First-principles data

At the rVV10 level, a substitutional Br impurity at the Se site (site 3 of 3) in Ga4Se3S [Pmc21] (sublattice concentration 1/12) shows a substitution energy of 0.64 eV. According to BEEF-vdW, a substitutional Sn impurity at the Ti site in titanium silver sulfide (Ti3Ag3S8) [R-3m] (sublattice concentration 1/6) has a substitution energy of 2.77 eV. At the DFT (PBEsol) level, a substitutional Ag impurity at the Cu site in intermetallic LaYPdCu [F-43m] (sublattice concentration 1/8) shows a substitution energy of -0.23 eV. According to HSE06 hybrid DFT, a substitutional Pb impurity at the In site in AgIn2SbTe2 [Cm] (sublattice concentration 1/12) (remark: doubtful: it includes the strain energy of another functional's geometry) has a substitution energy of 1.02 eV. At the r²SCAN+rVV10 level, a substitutional Pb impurity at the Ga site in gallium telluride (Ga2Te5) [I4/m] (sublattice concentration 1/16) shows a substitution energy of 1.07 eV. According to vdW-DF-cx, a substitutional Sn impurity at the Bi site in potassium bismuth oxide (KBiO2) [C2/c] (sublattice concentration 1/8) (remark: doubtful: it includes the strain energy of another functional's geometry) has a substitution energy of 0.05 eV. According to HSE06 hybrid DFT, Si substituting for Ga in Sr2Au3Ga [Pmm2] (1 in 4) has a substitution energy of 0.18 eV. According to DFT (PBEsol), a substitutional C impurity at the N site in GaAlNSb [Cc] (sublattice concentration 1/8) has a substitution energy of 2.31 eV. At the rev-vdW-DF2 level, Ag substituting for Zn in RuCu3Zn4 [P4/mmm] (1 in 16) (remark: doubtful: it includes the strain energy of another functional's geometry) shows a substitution energy of 0.62 eV. According to PET-OMAD-S (machine-learned potential), Si substituting for Ge in BaNi2Ge [P63/mmc] (1 in 8) has a substitution energy of -0.28 eV. According to DFT (PBEsol), a substitutional Sn impurity at the Sb site in CaZnSbH [R3m] (sublattice concentration 1/8) has a substitution energy of 0.92 eV. At the r2SCAN meta-GGA level, a substitutional Sb impurity at the Te site (next to 4 Tl and 2 Zr) in thallium zirconium telluride (Tl4ZrTe4) [C2/m] (sublattice concentration 1/12) (remark: doubtful) shows a substitution energy of 1.49 eV. At the DFT-LDA level, a substitutional Si impurity at the As site (site 1 of 2) in TaNbAsP [Cc] (sublattice concentration 1/8) (remark: doubtful: it includes the strain energy of another functional's geometry) shows a substitution energy of 0.75 eV. According to GAM, a substitutional Ga impurity at the Zn site in intermetallic YSc2Pd4Zn [R-3m] (sublattice concentration 1/4) has a substitution energy of -0.62 eV. According to DFT-LDA, a substitutional Pb impurity at the La site in lanthanum copper oxide (La2CuO4) [Cmce] (sublattice concentration 1/8) (remark: doubtful: it includes the strain energy of another functional's geometry) has a substitution energy of 6.11 eV. At the DFT (PBEsol) level, a substitutional Cd impurity at the Ga site in intermetallic YPd5Ga [P4/mmm] (sublattice concentration 1/4) shows a substitution energy of 2.10 eV. At the r²SCAN+D3(BJ)-ATM+SOC level, Sn substituting for In (site 1 of 2) in Pd12CuIn3 [P4/mmm] (1 in 6) shows a substitution energy of -0.12 eV. According to DFT (PBEsol), Mn substituting for Pd in PdCu6Zn [P-6m2] (1 in 6) has a substitution energy of 0.84 eV. At the DFT-LDA level, a substitutional Ni impurity at the Cu site in intermetallic V3Cu2 [I4/mmm] (sublattice concentration 1/10) (remark: doubtful: it includes the strain energy of another functional's geometry) shows a substitution energy of -0.48 eV. At the rSCAN level, a substitutional Sb impurity at the Sn site in tin germanide (SnGe4) [C2/m] (sublattice concentration 1/6) (remark: doubtful: it includes the strain energy of another functional's geometry) shows a substitution energy of 0.22 eV. At the r2SCAN meta-GGA level, a substitutional Ag impurity at the Ni site in intermetallic BaNi2Al9 [P6/mmm] (sublattice concentration 1/4) shows a substitution energy of 2.84 eV. According to r2SCAN meta-GGA, a substitutional Sc impurity at the Ta site in intermetallic TaCo2Cu [P4/mmm] (sublattice concentration 1/8) has a substitution energy of -0.20 eV. At the HSE06 hybrid DFT level, Bi substituting for Mo in wolframite-type NiMoO4 [P2/c] (1 in 8) (remark: not the ground state; doubtful: it includes the strain energy of another functional's geometry) shows a substitution energy of 7.22 eV. According to WC, a substitutional Pb impurity at the Sr site in strontium silver sulfide (SrAg2S2) [P-3m1] (sublattice concentration 1/9) (remark: doubtful: it includes the strain energy of another functional's geometry) has a substitution energy of 3.51 eV. At the r2SCAN meta-GGA level, Na substituting for Ti in TiCr2 [Fd-3m] (1 in 8) shows a substitution energy of 5.08 eV. At the DFT (PBEsol) level, a substitutional In impurity at the Sb site in zirconium vanadium antimonide (Zr6VSb2) [P31m] (sublattice concentration 1/6) shows a substitution energy of 1.44 eV. According to HSE06 hybrid DFT, Na substituting for Al in chalcopyrite AgAlS2 [I-42d] (1 in 8) has a substitution energy of 4.00 eV. According to r2SCAN meta-GGA, a substitutional In impurity at the vanadium site in lanthanum vanadium oxide (LaVO4) [P21/c] (sublattice concentration 1/4) has a substitution energy of 8.90 eV. According to r²SCAN+D3(BJ), a substitutional Sc impurity at the Bi site (6-fold site) in laitakarite (Bi4Se3) (sublattice concentration 1/16) has a substitution energy of -3.38 eV. According to mBEEF, a substitutional Si impurity at the As site in LiFeAs2O7 [C2] (sublattice concentration 1/6) (remark: doubtful: it includes the strain energy of another functional's geometry) has a substitution energy of -3.09 eV. According to DFT-LDA, Ge substituting for P (site 2 of 3) in GaAl5P6 [P31m] (1 in 18) (remark: doubtful: it includes the strain energy of another functional's geometry) has a substitution energy of 2.37 eV. According to r²SCAN+D3(BJ)-ATM, C substituting for N (next to 3 In, 1 Sc and 2 Y) in YScInN3 [P2/m] (1 in 12) has a substitution energy of 3.70 eV.